First-principles data

## ZnPt<sub>5</sub>As [P4/mmm, no. 123]
r²SCAN results
interband ε2 (3 eV): 13
interband ε2 (5 eV): 6.4

## Sn<sub>3</sub>Au<sub>2</sub>Sr [C2/m, no. 12]
r²SCAN results
interband ε2 (3 eV): 14
interband ε2 (5 eV): 4.8

## ZnAgYLa [P4mm, no. 99]
r²SCAN results
interband ε2 (3 eV): 8.5
interband ε2 (5 eV): 5.7

## Al<sub>2</sub>AgSc<sub>3</sub> [P4/mmm, no. 123]
r²SCAN results
interband ε2 (3 eV): 9.7
interband ε2 (5 eV): 6.0

## Ti4RuS8 [C2/m]
r²SCAN results
interband ε2 (0.5 eV): 31
interband ε2 (0.75 eV): 15
interband ε2 (1 eV): 13
interband ε2 (1.25 eV): 14
interband ε2 (1.5 eV): 12
interband ε2 (2 eV): 8.9

## IrRhSr<sub>2</sub>Si<sub>2</sub> [P-4m2, no. 115]
r²SCAN+rVV10 results
interband ε2 (0.5 eV): 11
interband ε2 (0.75 eV): 18
interband ε2 (1 eV): 24
interband ε2 (1.25 eV): 15
interband ε2 (1.5 eV): 15
interband ε2 (2 eV): 9.9

## ZnCo<sub>4</sub>Ti [F-43m, no. 216]
r²SCAN results
interband ε2 (3 eV): 17
interband ε2 (5 eV): 7.8

## IrCr<sub>3</sub>Nb<sub>2</sub> [P6<sub>3</sub>/mmc, no. 194]
r²SCAN results
interband ε2 (0.5 eV): 114
interband ε2 (0.75 eV): 74
interband ε2 (1 eV): 53
interband ε2 (1.25 eV): 44
interband ε2 (1.5 eV): 41
interband ε2 (2 eV): 31

## SnTa<sub>3</sub> [P4/mmm, no. 123]
r²SCAN results
interband ε2 (3 eV): 19
interband ε2 (5 eV): 11

## InZnTiMg [Pmmm, no. 47]
r²SCAN results
interband ε2 (3 eV): 13
interband ε2 (5 eV): 11

## GaCaGe [Pnma, no. 62]
r²SCAN results
interband ε2 (0.5 eV): 27
interband ε2 (0.75 eV): 28
interband ε2 (1 eV): 20
interband ε2 (1.25 eV): 25
interband ε2 (1.5 eV): 25
interband ε2 (2 eV): 19

## Pt<sub>7</sub>Eu<sub>3</sub>B<sub>2</sub> [R-3m, no. 166]
r²SCAN results
interband ε2 (0.5 eV): 66
interband ε2 (0.75 eV): 52
interband ε2 (1 eV): 43
interband ε2 (1.25 eV): 39
interband ε2 (1.5 eV): 32
interband ε2 (2 eV): 17

## Pt<sub>2</sub>Mo [I4/mmm, no. 139]
r²SCAN results
interband ε2 (0.5 eV): 105
interband ε2 (0.75 eV): 76
interband ε2 (1 eV): 59
interband ε2 (1.25 eV): 44
interband ε2 (1.5 eV): 40
interband ε2 (2 eV): 26

## VNi6Pt [P-6m2]
r²SCAN results
interband ε2 (0.5 eV): 154
interband ε2 (0.75 eV): 82
interband ε2 (1 eV): 60
interband ε2 (1.25 eV): 46
interband ε2 (1.5 eV): 38
interband ε2 (2 eV): 29

## Co<sub>3</sub>Ti<sub>2</sub>Ge<sub>2</sub> [R3m, no. 160]
r²SCAN results
interband ε2 (0.5 eV): 7.3
interband ε2 (0.75 eV): 13
interband ε2 (1 eV): 17
interband ε2 (1.25 eV): 11
interband ε2 (1.5 eV): 13
interband ε2 (2 eV): 25

## Zn<sub>5</sub>Ag<sub>3</sub>Sr<sub>2</sub> [P-4m2, no. 115]
r²SCAN results
interband ε2 (3 eV): 3.9
interband ε2 (5 eV): 4.1

## InTiRh<sub>2</sub> [Fm-3m, no. 225]
r²SCAN results
interband ε2 (0.5 eV): 18
interband ε2 (0.75 eV): 29
interband ε2 (1 eV): 35
interband ε2 (1.25 eV): 7.8
interband ε2 (1.5 eV): 12
interband ε2 (2 eV): 18

## Pt<sub>3</sub>Ca<sub>2</sub>Sb [R-3m, no. 166]
r²SCAN results
interband ε2 (0.5 eV): 105
interband ε2 (0.75 eV): 71
interband ε2 (1 eV): 37
interband ε2 (1.25 eV): 20
interband ε2 (1.5 eV): 13
interband ε2 (2 eV): 11

## YNiSb [P63/mmc]
r²SCAN results
interband ε2 (3 eV): 7.9
interband ε2 (5 eV): 7.7

## Pt7Sn [Fm-3m]
r²SCAN results
interband ε2 (3 eV): 12
interband ε2 (5 eV): 6.4

## Pd<sub>3</sub>Ca<sub>4</sub>Si [Pmm2, no. 25]
r²SCAN results
interband ε2 (3 eV): 7.3
interband ε2 (5 eV): 4.3

## ZnCuSc [Amm2, no. 38]
r²SCAN results
interband ε2 (3 eV): 8.8
interband ε2 (5 eV): 8.6

## Ag4SnSb [P4mm]
r²SCAN results
interband ε2 (0.5 eV): 60
interband ε2 (0.75 eV): 44
interband ε2 (1 eV): 38
interband ε2 (1.25 eV): 32
interband ε2 (1.5 eV): 21
interband ε2 (2 eV): 17

## TiRh4Zn2In [P4/mmm]
r²SCAN results
interband ε2 (0.5 eV): 32
interband ε2 (0.75 eV): 30
interband ε2 (1 eV): 29
interband ε2 (1.25 eV): 25
interband ε2 (1.5 eV): 21
interband ε2 (2 eV): 25